Calculated properties

According to DFT-r2SCAN, NbHf3O8 (space group Cmmm, No. 65) (+3% uniaxial strain along [010]) has a volume of 11 Å³ per atom.
At the DFT-PBEsol level, ZrHfIn2F10 (space group Cm, No. 8) shows a ΔEf of -3.1 eV per atom.
At the DFT-PBEsol level, C6H28N6S6Ge2 (space group P-1, No. 2) shows a Hill-averaged shear modulus GH of 6.89 GPa, an isotropic Young's modulus in the Voigt–Reuss–Hill (VRH) scheme of 18.12 GPa, a Voigt-Reuss-Hill Poisson ratio ν_VRH of 0.314, a vL (polycrystal) of 3.830 km s⁻¹ and a polycrystalline shear wave velocity of 1.994 km s⁻¹.
According to DFT-HSE06, hexagonal SrNiO3 (space group P63/mmc) (+0.8% biaxial strain in the (11-20) plane) has an out-of-plane strain ε⊥ for the (11-20) orientation of -0.409 %.
At the HSE12s level, Pt3ScGe (space group P4mm, No. 99) shows a theoretical energy gap of 0.0 eV.
At the HSEsol level, PdAg3PtNb (space group C2/m, No. 12) shows an electronic DOS in a window of about ±0.4 eV centered on the Fermi energy of 0.525 states/eV per atom.
According to DFT-r2SCAN, AlMo5 (space group Cmmm) (-1.5% biaxial strain in the (010) plane) has a lattice parameter along the a axis of 4.361 Å, a unit-cell parameter b of 9.553 Å, a lattice constant c of 4.391 Å, a ρ of 9.198 g cm⁻³, an average distance from each atom to its closest neighbor of 2.670 Å and a d_min(Mo–first shell) of 2.627 Å.
At the DFT-r2SCAN level, AuInSTe (space group R3m) (remark: doubtful: two programs disagree under PBEsol) shows an average distance from each atom to its closest neighbor of 2.637 Å and a lattice constant c of 20.76 Å.